When Cs2NpBr6 [Fm-3m] is calculated with r2SCAN+U, the shortest Np–Br distance is 2.77 Å and the shortest Cs–Br distance is 3.96 Å.
We ran r2SCAN meta-GGA on Ni2IrPd [P4/mmm] and found that its mean Bader charge on nickel atoms is 0.30 e, its mean Bader charge on iridium atoms is -0.32 e and its mean Bader charge on palladium atoms is -0.28 e.
We ran r2SCAN meta-GGA on Ca2LaSn [P4/mmm] and found that its La 5d orbital occupancy per atom is 2.7, its lanthanum 5d band centre (filled states only, Fermi level at zero) is -1.45 eV, its La 4f orbital occupancy per atom is 0.1, its lanthanum 4f band centre (filled states only, Fermi level at zero) is -1.01 eV, its Sn 5s orbital occupancy per atom is 1.6 and its tin 5s band centre (filled states only, Fermi level at zero) is -7.21 eV.
When Sc2PtAu6 [C2/m] is calculated with r2SCAN meta-GGA, the mean Bader charge on scandium atoms is 1.71 e, the mean Bader charge on platinum atoms is -0.74 e and the mean Bader charge on gold atoms is -0.45 e.
When Ba2SnTe4 [P21/c] is calculated with r2SCAN+rVV10, the mean atomic volume is 39.1 Å^3/atom.
When Ag6Ga [R-3m] is calculated with r2SCAN meta-GGA, the mean Bader charge on silver atoms is -0.04 e and the mean Bader charge on gallium atoms is 0.25 e.
We ran r2SCAN meta-GGA on Hf2Ti4N3S3 [C2/c] and found that its total DOS at the Fermi energy calculated with SOC is 0.42 per eV per atom and its binding energy per atom relative to free atoms (SOC included) is 6.21 eV atom⁻¹.
We ran r2SCAN meta-GGA on AuGe [Fddd] and found that its Au 5d orbital occupancy per atom is 9.5, its gold 5d band centre (filled states only, Fermi level at zero) is -5.07 eV, its Ge 4s orbital occupancy per atom is 1.7, its germanium 4s band centre (filled states only, Fermi level at zero) is -8.19 eV, its Ge 4p orbital occupancy per atom is 2.6 and its germanium 4p band centre (filled states only, Fermi level at zero) is -3.78 eV.
We ran r2SCAN meta-GGA on Ba3Pd7Sn2 [R-3m] and found that its shortest Pd–Sn distance is 2.67 Å, its minimum Pd–Pd interatomic distance is 2.83 Å, its shortest Ba–Pd distance is 3.37 Å and its shortest Ba–Sn distance is 3.42 Å.
When La2Ni4CuP3 [P-4m2] is calculated with r2SCAN meta-GGA (remark: metallic, and in good metals electrons carry most of the heat), the B/G is 2.22, the speed of longitudinal sound waves is 5.56 km/s, the transverse sound velocity is 2.95 km/s, the average sound velocity is 3.30 km/s, the T_Debye is 395 K and the minimum lattice thermal conductivity is 1.0 W/(m K).
We ran r2SCAN+rVV10 on Pr7C3I10 [P-1] and found that its average volume of praseodymium atoms by Bader partitioning is 22.2 Å^3, its average volume of carbon atoms by Bader partitioning is 16.2 Å^3 and its average volume of iodine atoms by Bader partitioning is 47.0 Å^3.
We ran r2SCAN+rVV10 on LaMnSb3 [Pbcm] and found that its total DOS at the Fermi energy calculated with SOC is 0.33 per eV per atom.
We ran r2SCAN+rVV10 on Sc2GeAt2 [R-3m] and found that its elastic stiffness C11 is 89.2 GPa, its elastic stiffness C12 is 23.1 GPa, its elastic stiffness C13 is 11.6 GPa, its elastic stiffness C33 is 39.4 GPa, its elastic stiffness C44 is 9.2 GPa and its elastic stiffness C14 is -2.9 GPa.
We ran r2SCAN meta-GGA on Ni4IrCu [C2/m] and found that its N(E_F) is 1.05 per eV per atom.
When CeNiCl6 [P-31m] is calculated with HSE06 hybrid DFT, the calculated direct gap E_g^dir is 2.87 eV.
We ran r2SCAN+U on Sr2LuCrO6 [C2/m] and found that its formation energy relative to the convex hull is 92 meV atom⁻¹ and its calculated density is 6.50 g cm⁻³.
When Fr2GeS4 [C2/m] is calculated with r2SCAN+rVV10, the formation energy per atom is -0.97 eV atom⁻¹.
We ran r2SCAN meta-GGA on Ba2Pd6GaBi [C2/m] and found that its plasma frequency is 2.55 eV, its √⟨v_F²⟩ is 3.52 ×10⁵ m/s, its bulk resistivity × electron mean free path is 29.4 ×10⁻¹⁶ Ω m², its lowest free-carrier plasma energy is 1.86 eV, its largest principal value of ω_p is 2.89 eV and its best-axis ρλ is 23.6 ×10⁻¹⁶ Ω m².
When Rb2SrInSb2 [Ibam] is calculated with r2SCAN+rVV10, the Rb 4p orbital occupancy per atom is 6.0, the rubidium 4p band centre (filled states only, Fermi level at zero) is -13.00 eV, the In 5s orbital occupancy per atom is 1.5, the indium 5s band centre (filled states only, Fermi level at zero) is -4.97 eV, the In 5p orbital occupancy per atom is 1.8 and the Sb 5s orbital occupancy per atom is 1.7.
We ran r2SCAN+rVV10 on Cd2Sn2As3P [C2] and found that its hole effective mass at 5° from the a axis is 0.20 m0, its m* of holes at 5° from the normal to (001) is 0.40 m0 and its b-axis hole effective mass is 0.41 m0.
When La2PtAl6 [P-3m1] is calculated with r2SCAN meta-GGA, the plasma frequency is 3.62 eV, the √⟨v_F²⟩ is 4.37 ×10⁵ m/s, the bulk resistivity × electron mean free path is 17.6 ×10⁻¹⁶ Ω m², the lowest free-carrier plasma energy is 3.14 eV, the largest principal value of ω_p is 3.84 eV and the best-axis ρλ is 16.5 ×10⁻¹⁶ Ω m².
When AgV(SO4)2 [C2/m] is calculated with r2SCAN+U, the hole effective mass at 5° from the a axis is 2.3 m0, the b-axis hole effective mass is 2.5 m0 and the m* of holes at 5° from the normal to (001) is 11 m0.
When CaPd4Zn8 [I4/mmm] is calculated with r2SCAN meta-GGA, the mean Bader charge on calcium atoms is 1.42 e, the mean Bader charge on palladium atoms is -0.71 e and the mean Bader charge on zinc atoms is 0.18 e.
We ran r2SCAN meta-GGA on Y2CuAl3 [P6_3/mmc] and found that its elastic stiffness C11 is 177 GPa, its elastic stiffness C12 is 48.7 GPa, its elastic stiffness C13 is 38.6 GPa, its elastic stiffness C33 is 170 GPa and its elastic stiffness C44 is 54.4 GPa.